Simulation summary

Calculations on the (100) surface of TiPtAuCu (I-4m2) (9.7 Å film) with PBEsol yield a work function of 5.01 eV.
Calculations on the (001) surface of Zr2O (P42/mnm) (6.5 Å film) with LDA yield a work function of 3.48 eV.
Calculations on HfZrTa2Si2(100) (I4mm, tetragonal) (7.6 Å thick) with HSE06 yield a work function of 4.17 eV.
With LDA, we obtain for the (110) surface of Ti3NbFe2 (P4/mmm) (6.2 Å film) a work function of 3.96 eV.
Calculations on Co3PdNi2(110) (P4/mmm, tetragonal) (3.5 Å thick) with HSE06 (remark: doubtful: the cells may be in different spin or electronic states, so their differences needn't come from the stated change) yield a work function of 4.42 eV.
With r2SCAN, we obtain for the (10-10) surface of Ti5Si (R32) (4.3 Å film) a work function of 3.85 eV.
With rev-vdW-DF2, we obtain for CaPt2In(10-10) (P63/mmc, hexagonal) (11.8 Å thick) a work function of 4.02 eV.
With HSE12s, we obtain for PtCoGe(11-20) (P3m1, trigonal) (6.1 Å thick) (remark: doubtful) a work function of 4.79 eV.
Calculations on HfGe(100) (Cmcm, orthorhombic) (9.3 Å thick) with PBEsol yield a work function of 4.30 eV.
With optB88-vdW, we obtain for Zr2AuB2(110) (Cmmm, orthorhombic) (9.1 Å thick) a work function of 3.69 eV.
Calculations on a slab model of the (100) surface of ScAlGe (slab thickness of about 8 Å, surface indexed in the ordered cell) with HSE06 yield a work function of 3.22 eV.
With PBEsol, we obtain for a slab model of the (110) surface of CrAl (approximately 11 Å thick) (remark: doubtful) a work function of 4.25 eV.
Calculations on VSn2(100) (I4/mcm, tetragonal) (10.0 Å thick) with r2SCAN yield a work function of 4.57 eV.
Calculations on MnCoPt2Ni2(001) (P2/m, monoclinic) (12.7 Å thick) with BEEF-vdW yield a work function of 5.14 eV.
Calculations on the (010) surface of TiV2C2 (Immm) (8.0 Å film) with MS-PBEl yield a work function of 3.86 eV.
With HSEsol, we obtain for FeCo3Pd2(11-20) (P3m1, trigonal) (7.8 Å thick) a work function of 4.35 eV.
With MS-PBEl, we obtain for RhPdO2(10-10) (R-3m, rhombohedral) (4.4 Å thick) a work function of 5.62 eV.
With HISS, we obtain for MnNi3(0001) (P63/mmc, hexagonal) (8.1 Å thick) a work function of 4.07 eV.
Calculations on IrRhZnSi(110) (F-43m, cubic) (4.2 Å thick) with HSEsol yield a work function of 4.95 eV.
Calculations on MgRh2Zn2(100) (P4/mbm, tetragonal) (6.9 Å thick) with PBEsol yield a work function of 4.43 eV.
Calculations on the (110) surface of Hf3GaN (Cmcm) (12.7 Å film) with HSE06 yield a work function of 3.48 eV.
With HSE06, we obtain for CoSn4(100) (P4/nbm, tetragonal) (6.2 Å thick) (remark: doubtful) a work function of 4.25 eV.
Calculations on SmTlSe2(11-20) (R-3m, rhombohedral) (4.2 Å thick) with PBEsol+SOC yield a work function of 4.77 eV.
Calculations on a sheet of ZrSnS2Te2 (Pm) (2 layers) with r2SCAN+D3(BJ) (remark: doubtful) yield a work function of 5.60 eV.
Calculations on LaPdAuIn(11-20) (R3m, rhombohedral) (7.1 Å thick) with PBEsol yield a work function of 3.27 eV.
With PBEsol, we obtain for PdNiP(100) (P4/nmm, tetragonal) (10.7 Å thick) a work function of 5.16 eV.
Calculations on the (100) surface of TiRhPtAu (I-4m2) (5.9 Å film) with PBEsol yield a work function of 4.73 eV.
Calculations on Sc3Ru2Ir(10-10) (P-3m1, trigonal) (7.8 Å thick) with vdW-DF yield a work function of 3.24 eV.
With r2SCAN, we obtain for Sc5AsTe5(100) (C2/m, monoclinic) (12.0 Å thick) a work function of 3.93 eV.
Calculations on a slab model of the (010) surface of Y2PtGa2 (thickness: approx. 8 Å, indexing: ordered cell, substitution: Pb for outermost Ga) with r2SCAN yield a work function of 3.82 eV.
With r2SCAN, we obtain for CaCu2Al2(100) (P4/nmm, tetragonal) (4.1 Å thick) a work function of 3.57 eV.
With optB88-vdW, we obtain for AuZn5(010) (P21/m, monoclinic) (12.0 Å thick) a work function of 3.45 eV.